3R-calcium digermanide, (11-20)-oriented surface, 9.9 Å thick layer
functional: PBEsol
E_surf: 1.0 J/m²

As1 Cr1 Pd1 (space group No. 62), (010)-oriented surface, 3.8 Å thick layer
functional: mBEEF
remark: doubtful: it includes the strain energy of another functional's geometry
E_surf: 1.0 J/m²

Co1 Ge1 Ni1 (space group No. 189), (10-10)-oriented surface, 22.8 Å thick layer
functional: r²SCAN
E_surf: 1.2 J/m²

Al1 Rb1 S2 (space group No. 40), (110)-oriented surface, 5.2 Å thick layer
functional: N12
remark: doubtful: it includes the strain energy of another functional's geometry
E_surf: 0.5 J/m²

Ti4SiC2Sb (space group P-6m2), (11-20) surface, 4.7 Å film
functional: vdW-DF
remark: doubtful: it includes the strain energy of another functional's geometry
E_surf: 1.8 J/m²

Mg1 Ta1 Ti1 (space group No. 129), (110)-oriented surface, 9.2 Å thick layer
functional: r²SCAN
E_surf: 1.8 J/m²

Pt3 S2 Se2 Te2 (space group No. 12), (110)-oriented surface, 11.0 Å thick layer
functional: HSE06
remark: doubtful: it includes the strain energy of another functional's geometry
E_surf: 0.8 J/m²

Au1 Br4 Fr5 (space group No. 139), (100)-oriented surface, 5.2 Å thick layer
functional: PBEsol
E_surf: 0.1 J/m²

TiTa4W5 (space group P4/mmm), (110) surface, 9.0 Å film
functional: r²SCAN
E_surf: 2.9 J/m²

Co2 Hf3 Si4 (space group No. 12), (110)-oriented surface, 10.7 Å thick layer
functional: PBEsol
E_surf: 2.2 J/m²

Ta2Co2Al (space group P4/mbm), (100) surface, 13.6 Å film
functional: OFR2
remark: doubtful: it includes the strain energy of another functional's geometry
E_surf: 2.8 J/m²

lanthanum tantalate (LaTaO4) (space group No. 88), (001)-oriented surface, 11.5 Å thick layer
functional: r²SCAN
E_surf: 0.8 J/m²

AlCu (space group P21/m), (010) surface, 11.9 Å film
functional: PBEsol
E_surf: 1.5 J/m²

Bi2 Ge1 Rh3 (space group No. 36), (100)-oriented surface, 11.6 Å thick layer
functional: HISS
remark: doubtful: it includes the strain energy of another functional's geometry
E_surf: 0.9 J/m²

As2 In1 Rb1 Zn1 (space group No. 12), (100)-oriented surface, 13.5 Å thick layer
functional: PBEsol
E_surf: 0.4 J/m²

Cu1 Hf1 Pd1 (space group No. 107), (110)-oriented surface, 11.9 Å thick layer
functional: PBEsol
E_surf: 1.8 J/m²

Pt1 Ru1 (space group No. 166), (11-20)-oriented surface, 5.4 Å thick layer
functional: PET-OMat-S (machine-learned potential)
E_surf: 2.3 J/m²

Pd1 Sc1 Y1 (space group No. 62), (001)-oriented surface, 8.3 Å thick layer
functional: WC
remark: doubtful: it includes the strain energy of another functional's geometry
E_surf: 1.4 J/m²

ordered In0.4Al0.6P0.6Sb0.4 (space group No. 160), (11-20)-oriented surface, 8.3 Å thick layer
functional: r²SCAN+D4
remark: doubtful: it includes the strain energy of another functional's geometry
E_surf: 0.6 J/m²

Mo1 Nb2 V1 (space group No. 225), (110)-oriented surface, 8.9 Å thick layer
functional: SevenNet-0 (machine-learned potential)
E_surf: 2.5 J/m²

ordered In0.8Ga0.2N (space group No. 44), (100)-oriented surface, 5.2 Å thick layer
functional: SOGGA
remark: doubtful: it includes the strain energy of another functional's geometry
E_surf: 1.6 J/m²

YbRu2Ge2 (space group I4/mmm), (100) surface, 4.2 Å film
functional: HSE06
remark: doubtful: it includes the strain energy of another functional's geometry
E_surf: 1.9 J/m²

Mg5 Ni1 Zn4 (space group No. 123), (110)-oriented surface, 4.5 Å thick layer
functional: WC
remark: doubtful: it includes the strain energy of another functional's geometry
E_surf: 1.1 J/m²

geikielite (MgTiO3) (space group R-3), (10-11) surface, 16.7 Å film
functional: LDA
remark: doubtful: it includes the strain energy of another functional's geometry
E_surf: 1.6 J/m²

RuIr2NiAl4 (space group P4mm), (110) surface, 8.4 Å film
functional: BLYP
remark: doubtful: it includes the strain energy of another functional's geometry
E_surf: 1.4 J/m²

Mg4IrCu (space group P4/mmm), (101) surface, 9.1 Å film
functional: HSE06
remark: doubtful: it includes the strain energy of another functional's geometry
E_surf: 1.2 J/m²

Ba1 Cl6 In1 Li1 (space group No. 149), (11-20)-oriented surface, 13.1 Å thick layer
functional: r²SCAN+SOC
remark: doubtful: it includes the strain energy of another functional's geometry
E_surf: 0.2 J/m²

Co1 Pd1 Ti4 (space group No. 123), (110)-oriented surface, 8.5 Å thick layer
functional: PBEsol
E_surf: 2.2 J/m²

YRhSb (space group F-43m), (110) surface, 9.1 Å film
functional: PBEsol
E_surf: 1.2 J/m²

In4AlP2As3 (space group Cm), (010) surface, 6.3 Å film
functional: HSE06
E_surf: 0.7 J/m²

Cl4 Gd2 S1 (space group No. 15), (001)-oriented surface, 6.8 Å thick layer
functional: r²SCAN
E_surf: 0.6 J/m²

RbCa2Cl5 (space group Immm), (100) surface, 4.2 Å film
functional: BLYP+D3(BJ)
remark: doubtful: it includes the strain energy of another functional's geometry
E_surf: 0.4 J/m²